When an O vacancy with added N near the interface of amorphous SiO2 on amorphous InGaZnO4 (model 2) (0.5 Å into the amorphous InGaZnO4 from interface 1) is calculated with HISS (remark: one site in one model; includes a wider rearrangement of the stack; an unsure charge correction; the same calculation in HSE06 missed its lab check), the transition level above valence band of amorphous InGaZnO4 (+4/0) is 2.19 eV.